formula & case & theory & remark & O 1s binding energy relative to the average for oxygen in the defect-free film [eV] \\
\hline
amorphous InGaZnO4 (cooled at 270 K/ps) & O atom (neighbours Ga at 1.85 Å (which has 4 O), In at 2.11 Å (5 O), In at 2.13 Å (5 O); 2.42 Å from the defect) at an O vacancy (charge +2; the missing O was bonded to 1 In, 1 Ga and 2 Zn; nearest metals Ga at 2.2 Å, In at 2.4 Å, Zn at 2.7 Å, Zn at 2.9 Å and Ga at 3.3 Å) & HSE06 ΔSCF on r2SCAN geometries & not checked against measurements; a learned potential made the glass; without the cell's charged background, about 0.2 eV higher per unit of positive charge & 0.76 \\